compound & space group & system & method & remark & result \\
\hline
Ca2Ir2In & P4/mbm, no. 127 & - & OFR2 & - & DOS within ~0.2 eV of E_F 0.291 states/eV per atom \\
MoZnInF6 & P312, no. 149 & neutral H interstitial defect, 27 atoms per supercell & RS-DDH & doubtful & calculated widest gap in the density of states around E_F 4.463 eV \\
MnFeBr4 & R-3m, no. 166 & Se atom occupying a Br lattice site (next to 3 Mn), 1/16 substitution & rVV10 & - & DOS within ~0.4 eV of E_F 0.586 states/eV per atom; spin polarization near E_F -45.70 %; M_tot per cell 35.05 μ_B; highest spin moment of any atom 4.494 μ_B \\
indium(III) arsenate & Cmcm, no. 63 & Pb atom occupying an In lattice site, 1/8 substitution & r2SCAN & - & a 5.611 Å; b 8.237 Å; c lattice constant 6.935 Å; average distance from the impurity site to the 6 nearest atoms 2.333 Å; per-atom volume change ΔV/V_0 1.954 % \\
BaGaSnH & P3m1 & As substituting for Sn, 1 in 9 & HSE06 & doubtful & energy of substitution 0.1 eV \\
Sc3Bi2Se & C2/m, no. 12 & neutral Bi vacancy defect (site 2 of 3), 36-atom supercell, referenced to the pure elements & MACE-MPA-0 (machine-learned potential) & - & E_form 2.5 eV \\
AgAl & Pmmn, no. 59 & neutral Al vacancy defect, 32 atoms per supercell & r2SCAN & - & mean outward NN displacement Δr around the defect -0.032 Å; largest displacement of a host atom 0.067 Å \\
PdAu & - & (100)-cut slab, t_film ≈ 9 Å, surface ∥ parent {0001}_hex & r2SCAN & - & DOS within ~0.2 eV of E_F 0.728 states/eV per atom \\
(100)-oriented Y3GeTe2 surface & Immm, no. 71 & film thickness 8.4 Å & HISS & - & work function φ 3.3 eV \\
TiTaIr2 & P4/mmm, no. 123 & Mo atom occupying a Ta lattice site, 1/8 substitution & rMS-RPBEl & doubtful: it includes the strain energy of another functional's geometry & energy of substitution 0.7 eV \\
SrPdIn2Ga2 & Cmc2_1, no. 36 & - & LDA & - & V/N 21 Å^3/atom \\
SrAu2AgAl2 & P-3m1, no. 164 & - & HSE12s & - & calculated energy band gap 0.0 eV \\
ScGaAl8N10 & C2/m & - & r2SCAN & - & directional harmonic mean hole mass ⟨1/m_h*⟩⁻¹ 0.576 mₑ; mixing energy relative to GaAl4N5 and ScAl4N5 in the Immm structure -6.242 meV per atom \\
CaLaPt4 & F-43m, no. 216 & Ni atom occupying a Pt lattice site, 1/16 substitution & optB88-vdW & doubtful: it includes the strain energy of another functional's geometry & energy of substitution 0.8 eV \\
Fe2Al & I41/amd & (110) surface, 6.3 Å film & HSE06 & - & work function φ 4.1 eV \\
cinnabar (HgS) & P3221 & Ge substituting for S, 1 in 12 & rVV10 & - & energy of substitution 1.7 eV \\
Ba3Cr2S6 & R-3c, no. 167 & - & HISS & not the ground state & calculated widest gap in the density of states around E_F 2.407 eV; calculated E_gap (HOMO-LUMO) 2.407 eV; highest spin moment of any atom 3.099 μ_B \\
Y2BiO2 & I4/mmm, no. 139 & S atom occupying an O lattice site, 1/10 substitution & HSE06 & - & DOS within ~0.4 eV of E_F 0.116 states/eV per atom \\
NbCo3Al2 & P4/mmm, no. 123 & Cd atom occupying an Al lattice site, 1/8 substitution & WC & doubtful: it includes the strain energy of another functional's geometry & energy of substitution 2.5 eV \\
V4In2CN & P-3m1, no. 164 & P atom occupying a N lattice site, 1/4 substitution & PBEsol+DMFT & - & largest screened d-shell local moment in the paramagnetic phase 0.347 μ_B; largest instantaneous d-shell moment m_inst 1.883 μ_B \\
(100)-oriented LaPdGa2Si surface & Imm2, no. 44 & film thickness 6.3 Å & HSE06 & - & work function φ 4.0 eV \\
ScFeAl & Amm2, no. 38 & - & r2SCAN+rVV10 & - & DOS within ~0.4 eV of E_F 0.644 states/eV per atom; spin polarization near E_F -30.66 %; highest spin moment of any atom 2.542 μ_B \\
(100)-oriented double perovskite Sr2CuOsO6 surface & - & film thickness 8.0 Å & PBEsol & doubtful: the cell isn't fully relaxed & work function φ 4.7 eV \\
CsTlIn2I4 & P2/m, no. 10 & K atom occupying a Cs lattice site, 1/4 substitution & PET-MAD-S 1.6 (machine-learned potential) & - & energy of substitution 0.0 eV \\